{"formula": "Sn(NMe2)4 adsorbed on bare NiAl(110)", "case": "coverage 1.08 per nm², intact", "xc": "rev-vdW-DF2", "remark": "the same calculation in r2SCAN+rVV10 missed its lab check; partly dissociated, with a bond stretched by over 18%", "ΔE_ads (negative means binding) [eV]": -3.22}